Task: estimate the DFT-r2SCAN result for Ba4GeTeIBr (space group Imma, no. 74) (Imma order with 100% unlike pairs).
Answer: mean atomic volume 42.9 Å3/atom

Q: What does MACE-MPA-0 (machine-learned potential) give for CaCoOS (space group Cmc21)?
A: The mean atomic volume is 16.9 Å3/atom.

Task: estimate the DFT-r2SCAN result for Co2AuSn (space group P4/mmm, no. 123) (+2% biaxial strain in the (100) plane) (remark: doubtful; without LO-TO splitting).
Answer: top zone-centre optical mode 208 cm⁻¹

Task: estimate the HSEsol result for CsIrF6 (space group R-3m, no. 166) (+0.75% uniaxial strain along [0001]).
Answer: net magnetization 0.25 Bohr magnetons per atom

Task: estimate the r²SCAN+D3(BJ) result for MgBi4O8 (space group P-1).
Answer: ΔHf -1.48 eV atom⁻¹

Q: What does DFT (LDA) give for LaFe2Pb (space group P63/mmc) (remark: without LO-TO splitting)?
A: The top zone-centre optical mode is 240 cm⁻¹.

Task: estimate the DFT-HSE06 result for YScTi2V2Ir4 (space group C222, no. 21) (-4.5% biaxial strain in the (001) plane).
Answer: computed energy gap 0.00 eV

Task: estimate the DFT-r2SCAN result for Zr2FeIr2CoAl2 (space group P-4m2, no. 115) (remark: doubtful: it includes the strain energy of another functional's geometry).
Answer: ΔHf -0.76 eV atom⁻¹